Calculated properties

crystal	symmetry	system	functional	remark	E_m along [010] (no ZPE) [eV]	diffusion barrier along [010] with r2SCAN zero-point correction [eV]
NiSi	Pnma, No. 62	diffusion of interstitial Br, in its equilibrium configuration Br kicks out a host Si atom and occupies its site	r2SCAN+rVV10 on rescaled r2SCAN geometries	not checked against measurements; the small cell strains the interstitial, raising its energy; the small cell strains the saddle, raising its energy; reaching this path from the most stable site may cost more	1.99	1.99